1. PbZrO3 (space group Amm2), +3% biaxial strain in the (100) plane: PBEsol E$_{strained}$ − E$_{unstrained}$ 16.51 meV/atom, mean in-plane normal stress in the tension-positive convention 5.459 GPa
2. orthorhombic calcium titanium trioxide (space group Pnma), +1% strain along [001], no Poisson relaxation: WC E$_{strained}$ − E$_{unstrained}$ 1.071 meV/atom, σ (uniaxial, tension positive) 3.073 GPa
3. Ga$_5$AlN$_6$ (space group P3m1), +1.6% (0001) biaxial strain: GFN1-xTB (tight binding) E$_{strained}$ − E$_{unstrained}$ 4.261 meV/atom, mean in-plane normal stress in the tension-positive convention 3.212 GPa
4. Ge2BiSbTeSe4 (space group Cm), -3.6% biaxial strain in the (100) plane, other dimensions held: PBE (remark: doubtful) E$_{strained}$ − E$_{unstrained}$ 24.15 meV/atom
5. tungsten monocarbide (WC) (space group Cmcm), [100] axis strained uniaxially by -3.6%: SevenNet-l3i5 (machine-learned potential) E$_{strained}$ − E$_{unstrained}$ 18.44 meV/atom, σ (uniaxial, tension positive) -15.50 GPa
6. ScMn$_2$Sb$_2$ (space group P$\bar{3}$m1), +2.4% (0001) biaxial strain: MACE-MPA-0 (machine-learned potential) E$_{strained}$ − E$_{unstrained}$ 3.631 meV/atom, mean in-plane normal stress in the tension-positive convention 0.807 GPa
7. GaAl$_2$N$_3$ (space group Cm), [100] axis strained uniaxially by +2%: PBE E$_{strained}$ − E$_{unstrained}$ 3.782 meV/atom, σ (uniaxial, tension positive) 5.597 GPa
8. CoNi$_2$Cu$_4$ (space group Imm2), [010] axis strained uniaxially by +1.5%: MACE-MPA-0 (machine-learned potential) E$_{strained}$ − E$_{unstrained}$ 0.835 meV/atom, σ (uniaxial, tension positive) 1.596 GPa
9. C (space group Fd-3m), -0.5% biaxial strain in the (001) plane: SCC-DFTB (tight binding) E$_{strained}$ − E$_{unstrained}$ 1.156 meV/atom, mean in-plane normal stress in the tension-positive convention -6.644 GPa
10. O3-NaScO$_2$ (space group R$\bar{3}$m), [0001] axis strained uniaxially by +1.2%: PET-MAD-S 1.6+D3(BJ) (machine-learned potential) E$_{strained}$ − E$_{unstrained}$ 0.928 meV/atom, σ (uniaxial, tension positive) 2.107 GPa
11. TaSTe, sheet, +4% biaxial strain in its plane: SevenNet-0 (machine-learned potential) E$_{strained}$ − E$_{unstrained}$ 13.94 meV/atom, mean in-plane 2D stress (positive = tensile) 1.513 N/m
12. Ta$_2$Se$_8$I (space group I422), +1.6% (001) biaxial strain: PET-OMat-S (machine-learned potential) E$_{strained}$ − E$_{unstrained}$ 1.363 meV/atom, mean in-plane normal stress in the tension-positive convention 0.455 GPa
13. lanthanum copper oxyselenide (LaCuOSe) (space group P4/nmm), [100] axis strained uniaxially by +1%: PBEsol E$_{strained}$ − E$_{unstrained}$ 0.719 meV/atom, σ (uniaxial, tension positive) 1.382 GPa
14. rutile titanium(IV) oxide (space group P4$_2$/mnm), +1.5% biaxial strain parallel to (001), zero out-of-plane strain: PET-OMat-S (machine-learned potential) E$_{strained}$ − E$_{unstrained}$ 6.238 meV/atom, mean in-plane normal stress in the tension-positive convention 5.924 GPa
15. PtZrSSe$_3$, 2D sheet, -0.75% in-plane biaxial strain: GFN1-xTB (tight binding) E$_{strained}$ − E$_{unstrained}$ 0.746 meV/atom, mean in-plane 2D stress (positive = tensile) -0.424 N/m
16. Pb$_5$Ge$_{11}$ (space group P3m1), +3% biaxial strain parallel to (0001), zero out-of-plane strain: PBEsol E$_{strained}$ − E$_{unstrained}$ 16.28 meV/atom, mean in-plane normal stress in the tension-positive convention 2.927 GPa